Simulation summary

- SrAu2Zn2 in P4/nmm: r²SCAN (remark: doubtful: the k-mesh, or the interpolation on it, may be too coarse) mean density of states in a window of roughly ±0.2 eV centred on EF 0.428 states/eV per atom
- Ta-Cr compound Ta3Cr in P4/mmm: GGA-PBEsol mean density of states in a window of roughly ±0.2 eV centred on EF 1.208 states/eV per atom, average electron speed at the Fermi level 4.416 10⁵ m/s
- platinum gallium silicide PtGaSi, (101) thin film, approximately 10 Å thick, indexed in the ordered unit cell, with In on the outermost Ga sites: MS-PBEl (remark: doubtful) mean density of states in a window of roughly ±0.2 eV centred on EF 0.449 states/eV per atom
- Nb-W-Rh compound Nb6WRh in I4/mmm, (100) face, slab thickness = 6.8 Å: r²SCAN+SOC mean density of states in a window of roughly ±0.2 eV centred on EF 1.024 states/eV per atom
- Ta-Nb compound TaNb2, (001) thin film, with a thickness of about 10 Å: r²SCAN mean density of states in a window of roughly ±0.2 eV centred on EF 0.910 states/eV per atom
- Cr-Co compound Cr3Co, (001) thin film, film thickness ~8 Å, {110}-oriented with respect to the parent cubic axes, Cu in place of the outermost Co: GGA-PBEsol (remark: doubtful) mean density of states in a window of roughly ±0.2 eV centred on EF 1.065 states/eV per atom, spin polarization near the Fermi level 31.68 %, largest single-site spin moment (m_max) 1.997 Bohr magnetons
- ZrMnPt2 in I4/mmm: HSE06 mean density of states in a window of roughly ±0.2 eV centred on EF 0.304 states/eV per atom, spin polarization near the Fermi level -14.37 %, largest single-site spin moment (m_max) 4.413 Bohr magnetons
- HfPdSb in Pnma, (010) surface, 10.9 Å film: BLYP mean density of states in a window of roughly ±0.2 eV centred on EF 0.567 states/eV per atom
- V-Mn-Pd compound V2MnPd8 in C2/m, (100) face, slab thickness = 13.2 Å: GGA-PBEsol (remark: doubtful) mean density of states in a window of roughly ±0.2 eV centred on EF 0.965 states/eV per atom, spin polarization near the Fermi level 13.96 %, largest single-site spin moment (m_max) 3.895 Bohr magnetons
- GeNTi2 in R-3m: vdW-DF2 mean density of states in a window of roughly ±0.2 eV centred on EF 0.662 states/eV per atom, average electron speed at the Fermi level 3.801 10⁵ m/s
- Mg-Sc-Au compound MgSc3Au2 in P4/mmm: MS-B86bl mean density of states in a window of roughly ±0.2 eV centred on EF 0.744 states/eV per atom
- titanium tantalum silicide Ti2TaSi6 in C222, (001) face, slab thickness = 13.1 Å: HSE06 mean density of states in a window of roughly ±0.2 eV centred on EF 0.402 states/eV per atom
- Zr-Zn compound Zr2Zn3 in Fdd2: v2-sregTM mean density of states in a window of roughly ±0.2 eV centred on EF 0.946 states/eV per atom
- Ni-Cu compound Ni4Cu3 in I4/mmm, (100) face, slab thickness = 4.9 Å: r²SCAN mean density of states in a window of roughly ±0.2 eV centred on EF 0.677 states/eV per atom, spin polarization near the Fermi level -52.43 %, largest single-site spin moment (m_max) 0.876 Bohr magnetons
- Ti-Ta-Zn compound Ti2Ta2Zn in Fmmm, (100) face, slab thickness = 3.5 Å: LDA (remark: doubtful) mean density of states in a window of roughly ±0.2 eV centred on EF 1.435 states/eV per atom
- Y-Ni-Sn compound YNiSn in P-62m, (10-10) face, slab thickness = 12.5 Å: LDA mean density of states in a window of roughly ±0.2 eV centred on EF 0.668 states/eV per atom
- YbHg2, (11-20) film, about 10 Å thick: HSE06 (remark: doubtful) mean density of states in a window of roughly ±0.2 eV centred on EF 0.665 states/eV per atom
- Ba3In2Bi4 in C2/m, (010) surface, 9.8 Å film: optB88-vdW mean density of states in a window of roughly ±0.2 eV centred on EF 0.410 states/eV per atom
- La3Pt2NiSn3 in P-62m: r²SCAN+rVV10 mean density of states in a window of roughly ±0.2 eV centred on EF 0.341 states/eV per atom
- titanium palladium germanide TiPdGe in P6_3mc: v2-sregTM mean density of states in a window of roughly ±0.2 eV centred on EF 0.385 states/eV per atom
- Hf4NbZn5 in P4/mmm, (101) surface, 9.8 Å film: HSE06 mean density of states in a window of roughly ±0.2 eV centred on EF 0.612 states/eV per atom
- Ti-Mn-Pt compound TiMn2Pt3 in Cmmm, (010) face, slab thickness = 17.7 Å: LDA (remark: not the ground state) mean density of states in a window of roughly ±0.2 eV centred on EF 0.758 states/eV per atom, spin polarization near the Fermi level -31.92 %, largest single-site spin moment (m_max) 4.241 Bohr magnetons
- manganese iron arsenide MnFeAs in P-62m, (10-10) face, slab thickness = 21.4 Å: GGA-PBEsol mean density of states in a window of roughly ±0.2 eV centred on EF 0.540 states/eV per atom, spin polarization near the Fermi level -48.33 %, largest single-site spin moment (m_max) 3.326 Bohr magnetons
- Cr-Ir compound CrIr3 in P6_3/mmc, (0001) face, slab thickness = 6.4 Å: r²SCAN (remark: doubtful) mean density of states in a window of roughly ±0.2 eV centred on EF 1.226 states/eV per atom, spin polarization near the Fermi level 35.12 %, largest single-site spin moment (m_max) 3.085 Bohr magnetons
- iron silicide Fe2Si in P-62m, (10-10) face, slab thickness = 22.2 Å: HSE06 mean density of states in a window of roughly ±0.2 eV centred on EF 0.275 states/eV per atom, spin polarization near the Fermi level -30.01 %, largest single-site spin moment (m_max) 2.974 Bohr magnetons
- Ca3CuIn3Si2 in P-62m: HSE06 mean density of states in a window of roughly ±0.2 eV centred on EF 0.198 states/eV per atom
- rocksalt SeY (001) surface, slab thickness = 5.7 Å: WC mean density of states in a window of roughly ±0.2 eV centred on EF 0.413 states/eV per atom
- MgSc3In2 in P4/mmm: r²SCAN mean density of states in a window of roughly ±0.2 eV centred on EF 0.682 states/eV per atom
- Nb5Ga3, (101) film, about 11 Å thick, with Ta for the outermost Nb: HSE06 mean density of states in a window of roughly ±0.2 eV centred on EF 0.615 states/eV per atom
- Ta-Pd-Al compound Ta2PdAl3 in P6_3/mmc, (10-10) face, slab thickness = 13.4 Å: r²SCAN+SOC mean density of states in a window of roughly ±0.2 eV centred on EF 0.530 states/eV per atom
- Ti-Ni-Au compound Ti2NiAu in P4mm, (110) face, slab thickness = 6.7 Å: BEEF-vdW mean density of states in a window of roughly ±0.2 eV centred on EF 0.871 states/eV per atom
- YZrN2 in P4/mmm: GGA-PBEsol mean density of states in a window of roughly ±0.2 eV centred on EF 0.228 states/eV per atom, average electron speed at the Fermi level 8.786 10⁵ m/s, Voigt–Reuss–Hill shear modulus 157.5 GPa, Hill Young's modulus EH 381.0 GPa, single-crystal elastic constant C11 413.2 GPa, single-crystal elastic constant C12 147.0 GPa